LiCl [No. 139] was studied in rev-vdW-DF2, where its lattice constant a equals 3.502 Å, its density equals 1.749 g cm⁻³ and its average nearest-neighbor distance ⟨dNN⟩ equals 2.472 Å. When LiCl (rock salt, Fm-3m) is measured, the density is 2.074 g/cm³ (300 K, X-ray density).